Mg6ZnZr2 [No. 139], (001) surface; r2SCAN+rVV10; surface energy per unit area 0.8 J/m2
Ba2O6TaZn [No. 225], (111) surface; r2SCAN+rVV10; surface energy per unit area 1.2 J/m2
Na2S3Sn2 [No. 199], (110) surface; r2SCAN+rVV10; surface energy per unit area 0.4 J/m2
SrLaC4 [I41/amd], (100) surface; DFT-r2SCAN; surface energy per unit area 0.5 J/m2
Mg3W2Mo3N10 [R3m], (01-12) surface; DFT-r2SCAN (remark: may be polar); surface energy per unit area 2.8 J/m2
Ba2OsH6 [Fm-3m], (111) surface; DFT-r2SCAN; surface energy per unit area 0.4 J/m2
hexachlorobenzene (perchlorobenzene), (100) surface; r2SCAN+rVV10; surface energy per unit area 0.1 J/m2
AlSnTa6 [No. 200], (221) surface; DFT-PBEsol; surface energy per unit area 2.2 J/m2
AlC6Cs2MnN6 [No. 225], (100) surface, spin-restricted; r2SCAN+rVV10; surface energy per unit area 0.7 J/m2
Al3In3S12Sc2 [No. 149], (21-31) surface; DFT-r2SCAN; surface energy per unit area 0.3 J/m2
lutetium digermanate [No. 12], (132) surface; DFT-r2SCAN; surface energy per unit area 1.2 J/m2
FeMnO6Ti2 [No. 146], (11-26) surface; DFT-r2SCAN (remark: may be polar); surface energy per unit area 1.3 J/m2